DFT results

Q: What does r²SCAN+rVV10 give for P21/c monoclinic HfO2 doped with Si on 6.25% of cation sites, dopants filling adjacent cation planes in turn, planes normal to b of the polar phase (Hf30Si2O64 periodic cell, no epitaxial constraint, relaxed lattice) (remark: not checked against measurements)?
A: The energy difference from the polar Pca2_1 phase, E − E(Pca2_1) is -39.9 meV per formula unit.

Task: estimate the r²SCAN+rVV10 result for tetragonal (P42/nmc) HfO2 with Ce on 9.38% of the cation sites (stress-free, one quasi-random Hf29Ce3O64 cell) (remark: this method missed its lab check).
Answer: energy difference from the polar Pca2_1 phase, E − E(Pca2_1) 56.3 meV per formula unit

Task: estimate the r²SCAN+rVV10 result for Hf0.5Zr0.5O2 in the tetragonal P42/nmc phase with 12.5% lutetium and 12.5% tantalum substitution on the cation sublattice (fully relaxed, single Hf12Zr12Lu4Ta4O64 SQS) (remark: this method missed its lab check).
Answer: energy difference from the polar Pca2_1 phase, E − E(Pca2_1) 20.5 meV per formula unit

Task: estimate the DFT-LDA result for monoclinic (P21/c) Hf0.5Zr0.5O2 where La and Ce occupy 12.5% and 6.25% of the cation sites and compensating vacancies occupy 3.12% of the O sites (fully relaxed, single Hf13Zr13La4Ce2O62 SQS) (remark: not checked against measurements; the polar phase is strongly distorted).
Answer: energy difference from the polar Pca2_1 phase, E − E(Pca2_1) 42.9 meV per formula unit

Task: estimate the r²SCAN+rVV10 result for ZrO2 in the tetragonal P42/nmc phase with 12.5% gadolinium and 12.5% tantalum substitution on the cation sublattice (fully relaxed, single Zr24Gd4Ta4O64 SQS) (remark: this method missed its lab check).
Answer: energy difference from the polar Pca2_1 phase, E − E(Pca2_1) -20.3 meV per formula unit

Q: What does r²SCAN give for Ca-doped m-ZrO2 (P21/c), 6.25 cat% Ca, with 3.12% compensating O vacancies (fully relaxed, single Zr30Ca2O62 SQS) (remark: not checked against measurements; the polar phase is strongly distorted)?
A: The energy difference from the polar Pca2_1 phase, E − E(Pca2_1) is -35.4 meV per formula unit.

Task: estimate the DFT-LDA result for Zr-doped t-HfO2 (P42/nmc, 25% Zr on cation sites) (fully relaxed, single Hf24Zr8O64 SQS) (remark: the same calculation in r2SCAN+rVV10 missed its lab check).
Answer: energy difference from the polar Pca2_1 phase, E − E(Pca2_1) 53.7 meV per formula unit

Task: estimate the GGA-PBEsol result for Sn-doped Pbcn HfO2 (18.8 cat.% Sn) (fully relaxed, single Hf26Sn6O64 SQS) (remark: not checked against measurements).
Answer: energy difference from the polar Pca2_1 phase, E − E(Pca2_1) -0.6 meV per formula unit

Task: estimate the DFT-LDA result for monoclinic (P21/c) ZrO2 with Lu on 3.12% of the cation sites and Ta on 3.12% of the cation sites (stress-free, one quasi-random Zr30LuTaO64 cell) (remark: not checked against measurements).
Answer: energy difference from the polar Pca2_1 phase, E − E(Pca2_1) -38.6 meV per formula unit

Q: What does r²SCAN+rVV10 give for monoclinic (P21/c) HfO2 where Al and Ce occupy 12.5% and 6.25% of the cation sites and compensating vacancies occupy 3.12% of the O sites (fully relaxed, single Hf26Al4Ce2O62 SQS) (remark: not checked against measurements)?
A: The energy difference from the polar Pca2_1 phase, E − E(Pca2_1) is -44.8 meV per formula unit.

Task: estimate the DFT-LDA result for Cd-doped tetragonal (P42/nmc) HfO2 with Cd on 3.12% of cation sites and compensating vacancies on 1.56% of O sites (fully relaxed, single Hf31CdO63 SQS) (remark: the same calculation in r2SCAN+rVV10 missed its lab check).
Answer: energy difference from the polar Pca2_1 phase, E − E(Pca2_1) 50.8 meV per formula unit

Q: What does r²SCAN+rVV10 give for antipolar orthorhombic (Pbca) Hf0.5Zr0.5O2 with Gd on 6.25% of the cation sites and Ta on 6.25% of the cation sites (stress-free, one quasi-random Hf14Zr14Gd2Ta2O64 cell) (remark: not checked against measurements)?
A: The energy difference from the polar Pca2_1 phase, E − E(Pca2_1) is -17.1 meV per formula unit.

Task: estimate the r²SCAN+rVV10 result for monoclinic (P21/c) Hf0.5Zr0.5O2 where Gd and Ce occupy 6.25% and 3.12% of the cation sites and compensating vacancies occupy 1.56% of the O sites (fully relaxed, single Zr15Hf14Gd2CeO63 SQS) (remark: not checked against measurements).
Answer: energy difference from the polar Pca2_1 phase, E − E(Pca2_1) -15.9 meV per formula unit

Q: What does r²SCAN give for Zn-substituted Pbca ZrO2 (antipolar orthorhombic), Zn/(all cations) = 3.12%, compensating O vacancy site fraction = 1.56% (fully relaxed, single Zr31ZnO63 SQS) (remark: not checked against measurements)?
A: The energy difference from the polar Pca2_1 phase, E − E(Pca2_1) is -5.3 meV per formula unit.

Q: What does GGA-PBEsol give for tetragonal ZrO2 (P42/nmc) whose cation sites are 6.25% Al and 3.12% Ge and whose O sites are 1.56% vacant for charge compensation (fully relaxed, single Zr29Al2GeO63 SQS) (remark: the same calculation in r2SCAN+rVV10 missed its lab check; the polar phase is strongly distorted)?
A: The energy difference from the polar Pca2_1 phase, E − E(Pca2_1) is -19.5 meV per formula unit.

Task: estimate the GGA-PBEsol result for t-Hf0.5Zr0.5O2 (space group P42/nmc) with 3.12% Ge on cation sites and 1.56% uncompensated V_O per O site (fully relaxed, single Zr16Hf15GeO63 SQS) (remark: the same calculation in r2SCAN+rVV10 missed its lab check; the tetragonal cell is distorted, and is tetragonal only on average).
Answer: energy difference from the polar Pca2_1 phase, E − E(Pca2_1) 26.3 meV per formula unit